Calculations on ThAsSe in P4/nmm (partner: MgO(001), face: (0 0 1)) with r2SCAN meta-GGA yield a work of adhesion to MgO(001) by r2SCAN of 0.12 J/m², a wetting ratio with MgO(001) by r2SCAN of 0.15 and an energy of the interface with MgO(001) by r2SCAN of 1.39 J/m².